Calculated properties

Within DFT (PBEsol), Hf3MoN4 (Cmmm) is found to have a density of 12.93 g/cm³, a mean distance to the nearest neighbour of 2.209 Å, a lattice constant a of 6.272 Å, a lattice constant b of 8.910 Å, a lattice constant c of 3.160 Å and a mean distance from the Mo site to its 6 nearest neighbours of 2.255 Å.
RuGe (Pm-3m, No. 221) was studied in DFT (PBE), where its density equals 10.32 g/cm³, its mean distance to the nearest neighbour equals 2.628 Å, its lattice constant a equals 3.034 Å and its mean distance from the Ge site to its 8 nearest neighbours equals 2.628 Å.
Mn3VN (Pm-3m, No. 221) was studied in DFT (PBE), where its density equals 7.362 g/cm³, its mean distance to the nearest neighbour equals 2.019 Å, its lattice constant a equals 3.728 Å and its mean distance from the Mn site to its 2 nearest neighbours equals 1.864 Å.
Eu2SeTe (P4/mmm) was studied in DFT (PBEsol), where its density equals 7.161 g/cm³, its mean distance to the nearest neighbour equals 3.092 Å, its lattice constant a equals 4.373 Å, its lattice constant c equals 6.189 Å and its mean distance from the Eu site to its 6 nearest neighbours equals 3.093 Å.
Within DFT (PBE), VNaOH3 (P-1, No. 2) (remark: not the ground state) is found to have a density of 2.337 g/cm³, a mean distance to the nearest neighbour of 1.855 Å, a lattice constant a of 4.746 Å, a lattice constant b of 5.101 Å, a lattice constant c of 5.591 Å and a mean distance from the V site to its 6 nearest neighbours of 1.794 Å.
Experimentally, Ge2InSbTe5 (trigonal, P-3m1) has a density of 6.4356 g/cm³ (X-ray density from lattice parameters). Ge2InSbTe5 (Cm) was studied in r2SCAN meta-GGA, where its density equals 5.905 g/cm³, its mean distance to the nearest neighbour equals 2.788 Å, its lattice constant a equals 13.37 Å, its lattice constant b equals 6.063 Å, its lattice constant c equals 9.726 Å and its β of the conventional cell equals 133.3 °.
HfGe2TiO8 (Pmm2) was studied in DFT (PBEsol), where its density equals 6.207 g/cm³, its mean distance to the nearest neighbour equals 1.878 Å, its lattice constant a equals 3.042 Å, its lattice constant b equals 3.670 Å, its lattice constant c equals 11.97 Å and its mean distance from the Ge site to its 4 nearest neighbours equals 1.876 Å.
Within rev-vdW-DF2, HfW3Se6Te2 (P-6m2, No. 187) is found to have a density of 8.911 g/cm³, a mean distance to the nearest neighbour of 2.614 Å, a lattice constant a of 3.446 Å, a lattice constant c of 26.44 Å and a mean distance from the Hf site to its 6 nearest neighbours of 2.642 Å.
Mn2Co4SiSb (R-3m) was studied in DFT-LDA, where its density equals 8.947 g/cm³, its mean distance to the nearest neighbour equals 2.358 Å, its lattice constant a equals 4.005 Å and its mean distance from the Si site to its 8 nearest neighbours equals 2.403 Å.
Al2CuIr (P3m1, No. 156) was studied in DFT (PBEsol), where its density equals 9.127 g/cm³, its mean distance to the nearest neighbour equals 2.515 Å, its lattice constant a equals 2.811 Å, its lattice constant c equals 8.232 Å and its mean distance from the Ir site to its 12 nearest neighbours equals 2.699 Å.
Within DFT-LDA, PtGe (R-3m) is found to have a density of 10.96 g/cm³, a mean distance to the nearest neighbour of 2.352 Å, a lattice constant a of 4.257 Å, a lattice constant c of 15.51 Å and a mean distance from the Pt site to its 4 nearest neighbours of 2.438 Å.
Within DFT (PBEsol), Mn2Sr2O5 (P4/mmm, No. 123) (initial space group Cmmm) (remark: not the ground state) is found to have a density of 5.531 g/cm³, a mean distance to the nearest neighbour of 2.053 Å, a lattice constant a of 5.431 Å, a lattice constant c of 3.716 Å and a shortest distance from Mn to another atom of 1.858 Å.
Within DFT (PBEsol), In3N2Sb (I-4m2, No. 119) is found to have a density of 6.602 g/cm³, a mean distance to the nearest neighbour of 2.301 Å, a lattice constant a of 3.739 Å, a lattice constant c of 17.78 Å and a mean distance from the N site to its 4 nearest neighbours of 2.199 Å.
Ag7Li (Fm-3m, No. 225) (+1.6% [110] uniaxial strain) was studied in DFT-LDA, where its density equals 9.984 g/cm³, its mean distance to the nearest neighbour equals 2.810 Å, its shortest distance from Ag to its first shell of neighbours equals 2.810 Å, its longest distance from Ag to its first shell of neighbours equals 2.859 Å and its mean transverse strain equals -0.536 %.
HfSi4C4Sn (R3m, No. 160) was studied in rev-vdW-DF2, where its density equals 5.775 g/cm³, its mean distance to the nearest neighbour equals 2.017 Å, its lattice constant a equals 3.114 Å, its lattice constant c equals 47.00 Å and its mean distance from the Hf site to its first shell of neighbours equals 2.822 Å.
Within PBE+D3(BJ), HgInO2 (P4mm) is found to have a density of 8.858 g/cm³, a mean distance to the nearest neighbour of 2.216 Å, a lattice constant a of 4.072 Å, a lattice constant c of 3.927 Å and a mean distance from the Hg site to its 4 nearest neighbours of 2.409 Å.